Relaxed structures from a DFT study of (CH3)3CNH2 adsorbed on Mo(110) precovered with 10.7 NH per nm²

They can include metastable forms and reference structures, such as a clean host or a free molecule. Learned potentials proposed many of the starting structures, and made any amorphous part.

A slab (C4H23Mo64N13), relaxed in rev-vdW-DF2 with the first 32 atoms held:
104
Lattice="10.9074 0 0 -3.6358 10.2836 0 0 0 27.5" pbc="T T F"
Mo 0 0 6
Mo 2.727 0 6
Mo 5.454 0 6
Mo 8.181 0 6
Mo -0.909 2.571 6
Mo 1.818 2.571 6
Mo 4.545 2.571 6
Mo 7.272 2.571 6
Mo -1.818 5.142 6
Mo 0.909 5.142 6
Mo 3.636 5.142 6
Mo 6.363 5.142 6
Mo -2.727 7.713 6
Mo 0 7.713 6
Mo 2.727 7.713 6
Mo 5.454 7.713 6
Mo 0.909 1.285 8.226
Mo 3.636 1.285 8.226
Mo 6.363 1.285 8.226
Mo 9.089 1.285 8.226
Mo 0 3.856 8.226
Mo 2.727 3.856 8.226
Mo 5.454 3.856 8.226
Mo 8.181 3.856 8.226
Mo -0.909 6.427 8.226
Mo 1.818 6.427 8.226
Mo 4.545 6.427 8.226
Mo 7.272 6.427 8.226
Mo -1.818 8.998 8.226
Mo 0.909 8.998 8.226
Mo 3.636 8.998 8.226
Mo 6.363 8.998 8.226
Mo 8.149 0.071 10.443
Mo 1.832 2.52 10.444
Mo 0.918 5.095 10.436
Mo 6.342 5.221 10.444
Mo 0.008 7.675 10.441
Mo 5.427 7.784 10.446
Mo -0.003 0.013 10.471
Mo 5.397 0.026 10.484
Mo -0.909 2.586 10.482
Mo 4.508 2.587 10.456
Mo 7.245 2.647 10.453
Mo -1.812 5.158 10.486
Mo 3.598 5.159 10.452
Mo -2.721 7.73 10.485
Mo 2.686 7.727 10.454
Mo -0.887 10.246 10.48
Mo 0.877 1.067 12.693
Mo 6.214 1.707 12.682
Mo 2.77 3.484 12.691
Mo 0.016 3.644 12.733
Mo 5.319 4.28 12.664
Mo 1.853 6.049 12.697
Mo -0.892 6.215 12.73
Mo 4.411 6.844 12.676
Mo 0.956 8.617 12.707
Mo -1.82 8.77 12.718
Mo 6.254 9.073 12.741
Mo 3.504 9.404 12.664
Mo 8.979 1.369 12.755
Mo 8.084 3.942 12.759
Mo 7.173 6.509 12.761
Mo 3.662 0.88 12.882
N 5.474 0 13.73
N 4.542 2.624 13.733
N 3.6 5.157 13.714
N 2.694 7.719 13.723
N -0.362 2.054 13.982
N 7.67 2.324 14.012
N -1.26 4.628 13.987
N 6.762 4.891 14.013
N -2.17 7.188 13.992
N 5.854 7.465 14.014
N -3.084 9.767 13.984
N 4.944 10.033 14.006
H 3.635 5.142 14.744
H 4.606 2.685 14.757
H 2.738 7.701 14.754
H 1.923 10.238 14.752
H -0.455 2.045 15.005
H 7.663 2.349 15.04
H -1.354 4.643 15.009
H 6.752 4.914 15.042
H -2.264 7.183 15.014
H 5.849 7.495 15.043
H -3.334 9.716 14.981
H 4.93 10.045 15.035
H 2.034 0.306 15.053
N 2.883 0.851 15.261
H 2.557 1.826 15.317
H 0.818 8.963 15.809
H 5.448 1.122 16.249
H -0.845 8.641 16.303
C 3.39 0.428 16.603
C 0.059 9.212 16.564
C 4.63 1.247 16.974
H 4.387 2.322 17.026
H 1.381 0.121 17.404
H 0.413 8.87 17.548
C 2.292 0.691 17.648
H 2.029 1.761 17.677
H 5.003 0.944 17.964
H 2.622 0.392 18.655

A slab (C4H23Mo64N13), relaxed in rev-vdW-DF2 with the first 32 atoms held:
104
Lattice="10.9074 0 0 -3.6358 10.2836 0 0 0 27.5" pbc="T T F"
Mo 0 0 6
Mo 2.727 0 6
Mo 5.454 0 6
Mo 8.181 0 6
Mo -0.909 2.571 6
Mo 1.818 2.571 6
Mo 4.545 2.571 6
Mo 7.272 2.571 6
Mo -1.818 5.142 6
Mo 0.909 5.142 6
Mo 3.636 5.142 6
Mo 6.363 5.142 6
Mo -2.727 7.713 6
Mo 0 7.713 6
Mo 2.727 7.713 6
Mo 5.454 7.713 6
Mo 0.909 1.285 8.226
Mo 3.636 1.285 8.226
Mo 6.363 1.285 8.226
Mo 9.089 1.285 8.226
Mo 0 3.856 8.226
Mo 2.727 3.856 8.226
Mo 5.454 3.856 8.226
Mo 8.181 3.856 8.226
Mo -0.909 6.427 8.226
Mo 1.818 6.427 8.226
Mo 4.545 6.427 8.226
Mo 7.272 6.427 8.226
Mo -1.818 8.998 8.226
Mo 0.909 8.998 8.226
Mo 3.636 8.998 8.226
Mo 6.363 8.998 8.226
Mo 4.536 2.568 10.427
Mo 0.906 5.1 10.427
Mo 6.352 5.222 10.415
Mo 0.006 7.681 10.441
Mo 2.675 7.742 10.437
Mo -0.005 0.011 10.476
Mo 5.404 0.027 10.482
Mo 8.145 0.061 10.462
Mo 1.838 2.539 10.481
Mo 7.255 2.635 10.452
Mo 9.993 2.578 10.462
Mo -1.815 5.147 10.472
Mo 3.581 5.156 10.47
Mo -2.726 7.736 10.484
Mo 5.402 7.768 10.477
Mo -0.885 10.259 10.481
Mo 2.857 3.669 12.63
Mo 5.427 4.259 12.617
Mo 4.369 6.721 12.649
Mo 0.874 1.082 12.68
Mo 6.239 1.71 12.693
Mo 1.694 6.122 12.699
Mo -0.962 6.255 12.704
Mo 0.941 8.658 12.707
Mo -1.825 8.799 12.714
Mo 6.24 9.07 12.743
Mo 3.499 9.383 12.675
Mo 9.013 1.385 12.779
Mo 0.029 3.682 12.789
Mo 8.119 3.938 12.762
Mo 7.169 6.516 12.756
Mo 3.665 0.982 12.867
N 5.455 0.019 13.744
N 4.548 2.733 13.74
N 2.721 7.657 13.744
N -0.331 2.061 14.015
N 7.696 2.327 14.028
N 1.568 4.517 14.015
N -1.274 4.684 14
N 6.784 4.901 14.012
N -2.202 7.223 13.992
N 5.803 7.431 13.971
N -3.096 9.78 13.975
N 4.944 10.027 14.009
H 4.634 2.778 14.763
H 2.753 7.67 14.775
H 1.908 10.247 14.766
H 1.943 0.543 15.016
H -0.385 2.022 15.041
H 1.503 4.545 15.041
H -1.357 4.741 15.022
H 6.764 4.915 15.04
H -2.265 7.204 15.016
H 5.763 7.459 14.998
H -3.322 9.736 14.979
H 4.925 10.05 15.037
H 7.695 2.363 15.055
N 2.826 1.038 15.204
H 2.57 2.034 15.24
H 0.638 9.078 15.79
H 5.393 1.193 16.215
H -1.041 8.851 16.284
C -0.108 9.377 16.54
C 3.302 0.607 16.558
C 4.578 1.365 16.933
H 4.39 2.451 16.978
H 1.271 0.415 17.341
H 0.225 9.03 17.53
C 2.208 0.941 17.587
H 2.001 2.023 17.6
H 4.927 1.048 17.927
H 2.513 0.638 18.601

A slab (C4H23Mo64N13), relaxed in rev-vdW-DF2 with the first 32 atoms held:
104
Lattice="10.9074 0 0 -3.6358 10.2836 0 0 0 27.5" pbc="T T F"
Mo 0 0 6
Mo 2.727 0 6
Mo 5.454 0 6
Mo 8.181 0 6
Mo -0.909 2.571 6
Mo 1.818 2.571 6
Mo 4.545 2.571 6
Mo 7.272 2.571 6
Mo -1.818 5.142 6
Mo 0.909 5.142 6
Mo 3.636 5.142 6
Mo 6.363 5.142 6
Mo -2.727 7.713 6
Mo 0 7.713 6
Mo 2.727 7.713 6
Mo 5.454 7.713 6
Mo 0.909 1.285 8.226
Mo 3.636 1.285 8.226
Mo 6.363 1.285 8.226
Mo 9.089 1.285 8.226
Mo 0 3.856 8.226
Mo 2.727 3.856 8.226
Mo 5.454 3.856 8.226
Mo 8.181 3.856 8.226
Mo -0.909 6.427 8.226
Mo 1.818 6.427 8.226
Mo 4.545 6.427 8.226
Mo 7.272 6.427 8.226
Mo -1.818 8.998 8.226
Mo 0.909 8.998 8.226
Mo 3.636 8.998 8.226
Mo 6.363 8.998 8.226
Mo 1.827 2.529 10.438
Mo 0.918 5.099 10.442
Mo 0.009 7.669 10.441
Mo -0.899 10.24 10.438
Mo -0.001 0.014 10.481
Mo 5.416 0.015 10.459
Mo 8.152 0.073 10.454
Mo -0.908 2.588 10.486
Mo 4.507 2.587 10.459
Mo 7.244 2.646 10.453
Mo -1.816 5.158 10.489
Mo 3.597 5.158 10.461
Mo 6.335 5.216 10.455
Mo -2.725 7.728 10.488
Mo 2.688 7.728 10.46
Mo 5.426 7.786 10.455
Mo 3.667 0.921 12.699
Mo 0.919 1.077 12.711
Mo 6.227 1.707 12.682
Mo 2.758 3.49 12.703
Mo 0.011 3.646 12.732
Mo 5.317 4.281 12.687
Mo 1.849 6.059 12.704
Mo -0.897 6.217 12.733
Mo 4.409 6.851 12.687
Mo 0.94 8.633 12.702
Mo -1.806 8.791 12.731
Mo 3.5 9.421 12.687
Mo 8.989 1.373 12.76
Mo 8.082 3.944 12.766
Mo 7.174 6.516 12.767
Mo 6.267 9.087 12.764
N 5.412 0.022 13.726
N 4.51 2.59 13.723
N 3.594 5.165 13.728
N 2.684 7.733 13.726
N -0.354 2.053 13.979
N 7.672 2.325 14.02
N -1.26 4.632 13.993
N 6.763 4.897 14.024
N -2.168 7.206 13.993
N 5.855 7.47 14.022
N -3.08 9.782 13.983
N 4.948 10.04 14.02
H 5.446 0.009 14.756
H 4.556 2.565 14.751
H 3.628 5.163 14.758
H 2.714 7.717 14.757
H -0.418 2.016 15.003
H 7.669 2.35 15.048
H -1.347 4.641 15.015
H -2.257 7.222 15.014
H 5.85 7.502 15.049
H -3.159 9.86 15.005
H 4.951 10.071 15.048
H 6.757 4.923 15.052
H 1.841 1.618 15.498
H 0.965 3.863 16.04
H 3.443 3.455 16.312
N 1.676 1.308 16.469
H 2.368 0.572 16.647
C 0.833 3.504 17.075
H -0.186 3.097 17.173
C 3.281 3.034 17.318
C 1.87 2.426 17.413
H 4.05 2.265 17.5
H 0.929 4.366 17.752
H 3.428 3.843 18.052
C 1.633 1.884 18.825
H 0.627 1.448 18.9
H 2.366 1.098 19.069
H 1.73 2.682 19.576

A slab (C4H23Mo64N13), relaxed in rev-vdW-DF2 with the first 32 atoms held:
104
Lattice="10.9074 0 0 -3.6358 10.2836 0 0 0 27.5" pbc="T T F"
Mo 0 0 6
Mo 2.727 0 6
Mo 5.454 0 6
Mo 8.181 0 6
Mo -0.909 2.571 6
Mo 1.818 2.571 6
Mo 4.545 2.571 6
Mo 7.272 2.571 6
Mo -1.818 5.142 6
Mo 0.909 5.142 6
Mo 3.636 5.142 6
Mo 6.363 5.142 6
Mo -2.727 7.713 6
Mo 0 7.713 6
Mo 2.727 7.713 6
Mo 5.454 7.713 6
Mo 0.909 1.285 8.226
Mo 3.636 1.285 8.226
Mo 6.363 1.285 8.226
Mo 9.089 1.285 8.226
Mo 0 3.856 8.226
Mo 2.727 3.856 8.226
Mo 5.454 3.856 8.226
Mo 8.181 3.856 8.226
Mo -0.909 6.427 8.226
Mo 1.818 6.427 8.226
Mo 4.545 6.427 8.226
Mo 7.272 6.427 8.226
Mo -1.818 8.998 8.226
Mo 0.909 8.998 8.226
Mo 3.636 8.998 8.226
Mo 6.363 8.998 8.226
Mo 8.154 0.063 10.446
Mo 1.809 2.526 10.449
Mo -0.909 2.572 10.435
Mo 0.927 5.093 10.425
Mo 6.337 5.223 10.435
Mo 2.719 7.722 10.444
Mo 0.003 0.008 10.479
Mo 5.401 0.011 10.487
Mo 4.505 2.58 10.466
Mo 7.252 2.643 10.451
Mo -1.809 5.15 10.462
Mo 3.609 5.163 10.463
Mo -2.728 7.736 10.477
Mo 0.015 7.651 10.462
Mo 5.433 7.781 10.458
Mo -0.892 10.242 10.488
Mo 0.865 1.135 12.706
Mo 6.208 1.697 12.677
Mo 2.821 3.449 12.662
Mo -0.022 3.711 12.75
Mo 8.064 3.899 12.666
Mo 5.316 4.286 12.676
Mo 1.847 6.052 12.715
Mo -0.87 6.281 12.666
Mo 4.411 6.837 12.698
Mo 0.997 8.645 12.691
Mo -1.813 8.797 12.718
Mo 6.274 9.074 12.747
Mo 3.527 9.402 12.676
Mo 9.008 1.379 12.761
Mo 7.228 6.488 12.767
Mo 3.673 0.859 12.896
N 5.499 0.008 13.745
N 4.553 2.616 13.731
N 3.588 5.135 13.726
N 2.697 7.725 13.748
N -0.381 2.148 14.027
N 7.682 2.335 13.983
N 6.819 4.865 13.986
N 0.382 5.295 14.039
N -2.118 7.169 14.003
N 5.895 7.456 14.017
N -3.066 9.804 13.985
N 4.967 10.04 14.011
H 4.595 2.687 14.757
H 3.608 5.095 14.758
H 2.728 7.729 14.78
H 1.949 10.244 14.766
H -0.458 2.079 15.049
H 7.665 2.41 15.008
H 6.823 4.827 15.012
H -2.173 7.179 15.029
H 5.903 7.5 15.045
H -3.322 9.75 14.981
H 4.95 10.059 15.039
H 2.061 0.286 15.058
H 0.335 5.306 15.065
N 2.909 0.828 15.277
H 2.584 1.801 15.351
H 0.862 8.939 15.793
H 5.469 1.103 16.267
H -0.803 8.599 16.275
C 0.098 9.171 16.549
C 3.419 0.385 16.611
C 4.652 1.208 16.995
H 4.398 2.279 17.064
H 1.413 0.046 17.408
H 0.45 8.816 17.529
C 2.318 0.62 17.661
H 2.046 1.687 17.708
H 5.029 0.893 17.979
H 2.652 0.308 18.662

A slab (C4H23Mo64N13), relaxed in rev-vdW-DF2 with the first 32 atoms held:
104
Lattice="10.9074 0 0 -3.6358 10.2836 0 0 0 27.5" pbc="T T F"
Mo 0 0 6
Mo 2.727 0 6
Mo 5.454 0 6
Mo 8.181 0 6
Mo -0.909 2.571 6
Mo 1.818 2.571 6
Mo 4.545 2.571 6
Mo 7.272 2.571 6
Mo -1.818 5.142 6
Mo 0.909 5.142 6
Mo 3.636 5.142 6
Mo 6.363 5.142 6
Mo -2.727 7.713 6
Mo 0 7.713 6
Mo 2.727 7.713 6
Mo 5.454 7.713 6
Mo 0.909 1.285 8.226
Mo 3.636 1.285 8.226
Mo 6.363 1.285 8.226
Mo 9.089 1.285 8.226
Mo 0 3.856 8.226
Mo 2.727 3.856 8.226
Mo 5.454 3.856 8.226
Mo 8.181 3.856 8.226
Mo -0.909 6.427 8.226
Mo 1.818 6.427 8.226
Mo 4.545 6.427 8.226
Mo 7.272 6.427 8.226
Mo -1.818 8.998 8.226
Mo 0.909 8.998 8.226
Mo 3.636 8.998 8.226
Mo 6.363 8.998 8.226
Mo 1.827 2.528 10.439
Mo 0.918 5.099 10.439
Mo 0.009 7.67 10.439
Mo -0.9 10.241 10.439
Mo 0.002 0.017 10.487
Mo 5.415 0.016 10.46
Mo 8.153 0.074 10.457
Mo -0.908 2.587 10.488
Mo 4.507 2.587 10.461
Mo 7.244 2.644 10.455
Mo -1.817 5.159 10.486
Mo 3.597 5.158 10.46
Mo 6.335 5.217 10.454
Mo -2.725 7.729 10.487
Mo 2.689 7.729 10.461
Mo 5.426 7.787 10.454
Mo 3.664 0.923 12.697
Mo 0.921 1.078 12.728
Mo 6.228 1.71 12.688
Mo 2.758 3.494 12.7
Mo 0.013 3.649 12.727
Mo 5.318 4.283 12.686
Mo 1.85 6.063 12.7
Mo -0.896 6.221 12.729
Mo 4.409 6.854 12.687
Mo 0.938 8.632 12.697
Mo -1.805 8.79 12.728
Mo 3.498 9.425 12.689
Mo 8.991 1.375 12.773
Mo 8.086 3.946 12.755
Mo 7.174 6.516 12.766
Mo 6.266 9.086 12.762
N 5.402 0.022 13.72
N 4.502 2.595 13.725
N 3.595 5.166 13.725
N 2.684 7.736 13.726
N -0.345 2.068 13.992
N 7.67 2.338 14.016
N -1.258 4.634 13.986
N 6.768 4.896 14.018
N -2.167 7.205 13.99
N 5.855 7.47 14.023
N -3.076 9.776 13.989
N 4.951 10.034 14.024
H 5.412 0.003 14.749
H 4.533 2.577 14.755
H 3.626 5.152 14.756
H 2.712 7.719 14.756
H -0.419 2.097 15.013
H 7.622 2.45 15.042
H -1.357 4.639 15.008
H 6.775 4.901 15.046
H -2.253 7.219 15.013
H -3.161 9.787 15.012
H 5.853 7.497 15.052
H 4.967 10.025 15.05
H 6.878 0.421 16.266
H 9.245 1.177 16.664
N 7.277 2.887 17.16
C 6.657 0.55 17.336
H 6.296 3.165 17.268
H 5.59 0.806 17.44
H 7.841 3.659 17.53
C 9.021 1.304 17.733
H 3.189 9.875 17.849
C 7.542 1.65 17.931
H 9.667 2.106 18.125
H 9.28 0.374 18.26
C 7.236 1.821 19.427
H 6.177 2.084 19.578
H 7.854 2.622 19.861
H 7.438 0.895 19.987

A slab (H12Mo64N12), relaxed in rev-vdW-DF2 with the first 32 atoms held:
88
Lattice="10.9074 0 0 -3.6358 10.2836 0 0 0 27.5" pbc="T T F"
Mo 0 0 6
Mo 2.727 0 6
Mo 5.454 0 6
Mo 8.181 0 6
Mo -0.909 2.571 6
Mo 1.818 2.571 6
Mo 4.545 2.571 6
Mo 7.272 2.571 6
Mo -1.818 5.142 6
Mo 0.909 5.142 6
Mo 3.636 5.142 6
Mo 6.363 5.142 6
Mo -2.727 7.713 6
Mo 0 7.713 6
Mo 2.727 7.713 6
Mo 5.454 7.713 6
Mo 0.909 1.285 8.226
Mo 3.636 1.285 8.226
Mo 6.363 1.285 8.226
Mo 9.089 1.285 8.226
Mo 0 3.856 8.226
Mo 2.727 3.856 8.226
Mo 5.454 3.856 8.226
Mo 8.181 3.856 8.226
Mo -0.909 6.427 8.226
Mo 1.818 6.427 8.226
Mo 4.545 6.427 8.226
Mo 7.272 6.427 8.226
Mo -1.818 8.998 8.226
Mo 0.909 8.998 8.226
Mo 3.636 8.998 8.226
Mo 6.363 8.998 8.226
Mo 4.536 2.569 10.433
Mo 0.905 5.104 10.428
Mo 6.344 5.213 10.431
Mo 0.007 7.679 10.437
Mo 2.68 7.743 10.438
Mo -0.896 10.252 10.444
Mo 0.001 0.018 10.492
Mo 5.421 0.015 10.461
Mo 8.151 0.064 10.474
Mo 1.829 2.548 10.469
Mo -0.911 2.581 10.47
Mo 7.253 2.633 10.457
Mo -1.819 5.149 10.473
Mo 3.584 5.152 10.476
Mo -2.729 7.735 10.487
Mo 5.404 7.772 10.484
Mo 2.841 3.658 12.637
Mo 3.679 1.023 12.685
Mo 0.924 1.095 12.718
Mo 6.259 1.715 12.702
Mo 5.423 4.255 12.652
Mo 1.695 6.139 12.698
Mo -0.96 6.261 12.704
Mo 4.377 6.728 12.654
Mo 0.931 8.669 12.698
Mo -1.81 8.819 12.725
Mo 3.502 9.405 12.696
Mo 9.029 1.393 12.79
Mo 0.031 3.686 12.787
Mo 8.119 3.946 12.767
Mo 7.173 6.523 12.762
Mo 6.254 9.084 12.767
N 5.391 0.043 13.732
N 4.498 2.696 13.746
N 2.722 7.673 13.741
N -0.317 2.069 14.024
N 7.705 2.334 14.039
N 1.567 4.544 14.004
N -1.271 4.692 14.002
N 6.789 4.908 14.026
N -2.196 7.242 13.99
N 5.806 7.436 13.978
N -3.089 9.792 13.981
N 4.95 10.036 14.026
H 5.415 0.025 14.763
H 4.537 2.66 14.775
H 2.742 7.687 14.771
H -0.36 2.048 15.049
H 1.523 4.523 15.03
H -1.343 4.75 15.023
H -2.255 7.246 15.014
H 5.761 7.462 15.004
H -3.172 9.828 15.003
H 7.709 2.378 15.066
H 6.78 4.926 15.052
H 4.939 10.076 15.053
